[DFT-HSE06] C9H11ClCuN6 [Pmn21]: sizes of the largest moments within atomic spheres (Cu) = 0.73 μB
[DFT-r2SCAN] K2CrO3(SO4) [P21/c, #14]: mean electron effective mass = 25.00 electron masses
[r²SCAN+rVV10] Ge3Te2Se [P3m1, #156]: gap slope with pressure = -13.9 meV/GPa, computed gap slope with log volume = 0.48 eV, computed least direct gap slope with log volume = 3.54 eV, hydrostatic bulk modulus = 34.6 GPa
[r²SCAN+rVV10 shifted to the HSE06 gap] MgF2·2H2O [C2/m, #12]: onset of direct absorption at 1 per μm = 7.75 eV, computed onset above band gap = 0.05 eV, onset of direct absorption at 10 per μm = 9.54 eV, direct absorption at 589 nm = 0.00 per μm, efficiency of an ideal solar cell 0.5 μm thick by direct absorption = 0.0 %
[r²SCAN+rVV10] Re2O4Cl5 [P1, #1]: elastic constant (C45) = -1.4 GPa, elastic constant (C46) = -2.0 GPa, elastic constant (C56) = 0.4 GPa
[DFT-r2SCAN] La3B4 [Immm, #71]: absorption of a small sphere in water (400 to 700 nm) = 20 μm²/μm³, absorption of a small sphere in water (700 to 1350 nm) = 7.6 μm²/μm³
[DFT-r2SCAN] Zr4Rh7Ga6 [Im-3m, #229]: electrons per atom (filled shells, Ga 4p) = 2.3, band centre from the Fermi level (filled shells, Ga 4p) = -2.98 eV
[r²SCAN+rVV10] CaMgSn2Se4 [P2/m]: electrons per atom (filled shells, Sn 5s) = 1.9, band centre from the valence band top (filled shells, Sn 5s) = -6.19 eV, electrons per atom (filled shells, Sn 5p) = 1.6, electrons per atom (filled shells, Se 4p) = 5.0, band centre from the valence band top (filled shells, Se 4p) = -3.34 eV